Simulation summary

| Compound | Case | Theory | Remark | Electrostatic potential difference (top vacuum minus bottom vacuum) [V] |
|---|---|---|---|---|
| an α-In2Se3-type monolayer of AlGaSe2Te (Se-Al-Te-Ga-Se from the bottom) | the polar form is the one with its fourfold metal below, in the reversed form with its fourfold metal above, on the polar form's lattice | r2SCAN+rVV10 | not checked against measurements; the polar form is unstable | 1.405 |
| monolayer ZrSe2 on a polar monolayer of α-In2Se3-type Al2Se3 | 1×1 on 1×1 cells, the polar layer strained to fit, the polar layer's dipole towards ZrSe2, which lies on its fourfold side | HSE06-D3(BJ) on r2SCAN+rVV10 geometries | not checked against measurements | 1.862 |